Computed values

Q: What does r2SCAN give for Rb2LiPO4 (Cmc2_1)?
A: The electron density of states mass is 0.47 m_e, the effective density of conduction states at 300 K is 8e+18 per cm³, the distance to the next conduction band is 1.95 eV, the hole mass is 5.7 m_e, the hole density of states mass is 8.2 m_e and the effective density of valence states at 300 K is 5.9e+20 per cm³.

Q: What does r2SCAN give for Cs4As2O7 (C2)?
A: The electron density of states mass is 0.48 m_e, the effective density of conduction states at 300 K is 8.4e+18 per cm³, the distance to the next conduction band is 1.69 eV, the hole mass is 16 m_e, the hole density of states mass is 13 m_e and the effective density of valence states at 300 K is 1.1e+21 per cm³.

Q: What does r2SCAN give for LiTaTe3O12 (P1)?
A: The electron density of states mass is 0.77 m_e, the effective density of conduction states at 300 K is 1.7e+19 per cm³, the distance to the next conduction band is 1.45 eV, the hole mass is 5.5 m_e, the hole density of states mass is 9.9 m_e and the effective density of valence states at 300 K is 7.8e+20 per cm³.

Task: estimate the r2SCAN result for K2EuF6 (Immm).
Answer: electron density of states mass 15 m_e, effective density of conduction states at 300 K 1.4e+21 per cm³, distance to the next conduction band of its spin 0.17 eV, distance to the conduction bottom of the other spin 3.84 eV, hole mass 9.2 m_e and hole density of states mass 11 m_e